Computed values

LaScO3 (No. 161); r2SCAN; lowest q = 0 optical phonon frequency ν_opt (minus sign if imaginary): 51.34 cm^-1
ordered Cd0.625Zn0.375Se0.5Te0.5 (No. 160); r2SCAN; ΔEf: -0.6 eV per atom
Ca2Zn (No. 140); HSE06; volume: 32 Å³/atom
KGaSnS4 (No. 82), -0.75% isotropic strain within the (001) plane; PET-MAD-S 1.6 (machine-learned potential); volume: 28 Å³/atom